Simulation summary

MFM capacitor at V = 0 (film: Pca21 Hf0.5Zr0.5O2 (001), both electrodes: TiC (111) with Ti termination), 8 cation planes thick, ordered alloy, rock-salt TiC strained to fit the film, abrupt single-domain model, polarization counted from cubic fluorite, polarized from bottom to top, with one O moved from the film's outermost layer into the electrode at the top interface, one per 79 Å², neutral cell by r²SCAN+rVV10 (remark: this method missed its lab check; an electrode reconstructed; the defect may be spread over several sites; the film became distorted at an interface) → energy to transfer that O atom into the electrode 0.40 eV
MFM capacitor at V = 0 (film: Pca21 ZrO2 (001), both electrodes: IrO2 (100) with O termination), 8 cation planes thick, rutile IrO2 strained to fit the film, single domain, polarization counted from cubic fluorite, polarized from bottom to top, with one O moved from the film's outermost layer into the electrode at the top interface, one per 80 Å², neutral cell by PBEsol on r²SCAN+rVV10 geometries (remark: the same calculation in r2SCAN+rVV10 missed its lab check; an electrode reconstructed; the film didn't stay uniform, so its phase and any polarization are only the starting ones) → energy to transfer that O atom into the electrode 5.59 eV